Q: What does r2SCAN give for a one-layer CuInP2Se6 sheet adopting the CuInP2S6 structure (Pup state at a biaxial strain of +2%, relaxed from a polar geometry) (remark: not checked against measurements)?
A: The valence band maximum with respect to the top-surface vacuum level is -5.742 eV and the conduction band edge with respect to the vacuum level above the slab is -4.531 eV.

Task: estimate the rev-vdW-DF2 result for SiH2I2* → SiH2I* + I* on the Si-terminated NiSi2(111) surface with 5.2 CH2CHCH2/nm² preadsorbed (A = 1.15 nm²) (remark: this method missed its lab check on clean surfaces' barriers; the layer has a lower arrangement that the search missed; the barrier may be too high, as the path starts above the reactants' lowest state; the surface itself rearranges; the layer rearranges into a higher form than its reference, and a lower one may exist; the search may have missed a lower arrangement of the layer; only an estimate, as no saddle converged).
Answer: ETS relative to the gas-phase reactant 1.23 eV

Task: estimate the HSE06 on r²SCAN geometries result for an O atom (bonded to 3 In; 2.73 Å from the defect) at interstitial H (charge -1; as H on metal; nearest metals In at 1.8 Å, In at 1.9 Å, In at 3.1 Å, In at 3.3 Å and Ga at 3.4 Å) in a-InGaZnO (In:Ga:Zn = 3:1:1) (remark: such values missed their lab check; a learned potential made the glass; usually not the lowest form at this charge).
Answer: ¹⁷O quadrupolar coupling constant C_Q 4.16 MHz

Q: What does RPBE give for Sn_1 on Nb(110) (remark: the same calculation in r2SCAN+rVV10 missed its lab check on barriers)?
A: The activation energy for adatom hopping along the easiest direction is 0.231 eV.

Task: estimate the BEEF-vdW on rev-vdW-DF2 geometries result for an ordered monolayer of the amine C6H7N (R-NH2 → RNH2*, R = phenyl) on adsorbate-free θ-phase TaN(0001) with Ta as the top layer (3.84 molecules/nm², 2 per cell) (remark: this kind of calculation missed its lab check; such changes were mostly too negative; a ring has leant over, and binds through its carbons).
Answer: work-function modification Δϕ due to the coating -2.25 eV

Task: estimate the r²SCAN+rVV10 result for a surface Zn atom (bonded to H and 3 O; level with the adsorbate-free surface's top heavy atom) beside reacted Si2H6 (split into H4Si2 (on O and Zn) and 2 × H (on Zn)) on bare w-ZnO(10-10) (at a coverage of 0.75/nm²) (remark: other products may be lower).
Answer: d_Zn-H 1.74 angstrom, length of the shortest zinc–oxygen bond 1.88 angstrom and maximum Zn–O bond length 2.00 angstrom

Q: What does PBE0-D3(BJ)/SMD//B3LYP-D4 with 12 explicit outer waters give for the acid dissociation [Ba(NO3)(H2O)8]⁺ ⇌ [Ba(NO3)(OH)(H2O)7] + H⁺ in water (ligand, in any protonation state: nitrate) (remark: the same calculation in ωB97M-V/SMD missed its lab check; the method's mean absolute error on like measurements is 2.2 log units)?
A: The dissociation constant (pKa, 25 °C) is 16.3.

Q: What does r²SCAN-D4/SMD//B3LYP-D4 give for the aqueous cleavage of the Si-C bond of SiF3-CH2SiH3 (a cluster model of SiC or SiCO) by OH⁻ with N(CH3)4⁺ (3 extra explicit H2O, [preassociated etchant] = 1 M, associative mechanism) (remark: this method missed its lab check; no saddle was found, so a constrained structure stands in for it)?
A: The ΔG‡(TS1) vs. separated reactants (Si–O formation + H transfer, 25 °C) is 32.3 kJ mol⁻¹.

Task: estimate the LDA on r²SCAN+rVV10 geometries result for the Ru(0001)/w-AlN(0001)/Ru(0001) junction in short circuit (8 cation planes thick, hcp Ru strained to fit the film, abrupt single-domain model, with 1/3 N added for each outermost cation at its top interface, polarized toward the top interface) (remark: not checked against measurements; sensitive to the k-mesh in the reference capacitor).
Answer: Φn(top interface) − Φn(stoichiometric top interface) -0.19 eV

Task: estimate the rev-vdW-DF2 on r²SCAN+rVV10 geometries result for the reaction Ge-Ge + H2 → Ge-H + H-Ge of one molecule with one Ge-Ge bond in GeSe in non-crystalline form (at one representative 2.72 Å bond, attacked Ge coordinated to 2 Se and 1 Ge, leaving Ge coordinated to 2 Se and 2 Ge at 114°, 115° and 127° to that bond) (remark: the same calculation in r2SCAN+rVV10 missed its lab check on reaction energies; a learned potential made the glass).
Answer: reaction energy relative to the gas-phase molecule and the pristine glass (negative = exothermic) 0.60 eV

Task: estimate the RPBE//r²SCAN+rVV10 result for the etch step (*N)2(*NH)Si(OH) + H2O(g) + H2O(g) → (*N)2Si(OH)2···*NH2 + H2O(g) (H2O adding across the Si-N back bond (to *NH), with a second H2O as the proton's relay) on β-Si3N4(0001) with 6.0 OH and 6.0 NH per nm² (1.50 nm² cell) (remark: not checked against measurements; the surface is metastable, as it has a lower form).
Answer: co-adsorption energy of the two reactant molecules (negative if bound) -0.51 eV, relative energy of the separated products (separated reactants = 0) 1.62 eV, reaction energy from separated reactants to separated products at the most favorable site found 1.66 eV, reaction energy from separated reactants to adsorbed products 1.44 eV and desorption energy of the gas-phase product 0.18 eV

Q: What does HSE06 give for Fe_{Al} in α-aluminum oxide [R-3c] (q = +1, spin state 2S = 2)?
A: The distance between Fe and its nearest O neighbour is 1.85 angstrom, the Fe–O stretching force constant for the nearest O atom is 8.2 eV/Å², the separation of iron from its 2nd nearest neighbouring oxygen atom is 1.86 angstrom, the Fe–O stretching force constant for the 2nd nearest O atom is 6.0 eV/Å², the separation between iron and its 3rd closest neighbouring oxygen atom is 1.88 angstrom and the k_stretch(Fe–O) for the 3rd nearest O is 8.6 eV/Å².

Task: estimate the HISS result for an Au_{Si}-C_{i} pair in diamond cubic silicon [Fd-3m] (total spin moment of 0 μB in the -1 charge state and 1 μB in the -2 charge state) (remark: the same atoms are lower as another defect; the spin is unsure; may be a broken-symmetry spin state; this method missed its lab check).
Answer: (−/2−) defect level above the top of the valence band 1.25 eV and (−/2−) defect level below the bottom of the conduction band 0.17 eV

Task: estimate the optB88-vdW//rev-vdW-DF2 result for the reaction CH3CH(CH3)OH* → CH3CH(CH3)O* + H* on Rh(111) precovered with 3.0 PF3 per nm² (1.01 nm² cell) (remark: the same calculation in rev-vdW-DF2 missed its lab check on clean surfaces' barriers; any barrier to entering the layer is left out).
Answer: ETS relative to the gas-phase reactant -0.21 eV

Task: estimate the rev-vdW-DF2 result for an ordered monolayer of the amine C8H19N (R-NH2 → RNH2*, R = octyl) on bare hexagonal La2O3(0001) (remark: this kind of calculation missed its lab check).
Answer: SAM packing density with the lowest energy per adsorbate (2.99 vs 3.74 vs 4.99) 3.74 molecules/nm²

Task: estimate the harmonic transition-state theory on r²SCAN+rVV10//rev-vdW-DF2 result for Co–CH3N(CH3)CH2CHN(CH3)CH3 bond cleavage in Co(CH3N(CH3)CH2CHN(CH3)CH3)Cl2*, yielding CoCl2* and CH3N(CH3)CH2CHN(CH3)CH3*, on Co(0001) (remark: the same calculation in rev-vdW-DF2 missed its lab check on barriers; its magnetic state may differ from rev-vdW-DF2's).
Answer: log10(kf/s⁻¹) at 200 °C 9.7, log10(kf/s⁻¹) at 300 °C 10.2 and log10(kf/s⁻¹) at 400 °C 10.6